Calculated properties

* SiO2-covered Si(110), Si atom (bonded to 1 O at 1.68 Å and 3 Si at 2.30 to 2.33 Å; 3.9 Å from the defect's centre; 1.1 Å into the Si from the interface) at a Si vacancy (charge -1; spin moment 1 μB; 1.0 Å into the Si from the interface) in a stack: PBEsol ΔSCF on HSE06 geometries (remark: atoms' shifts narrowly missed their lab check; one small model of the interface; the frozen core made Si's shifts 12% too large in test molecules) Si 2p binding energy shift due to initial-state effects, relative to the line averaged over the silicon interior before the defect is introduced -0.21 eV, screening contribution to the Si 2p binding-energy shift with respect to the average inside the silicon without the defect 0.37 eV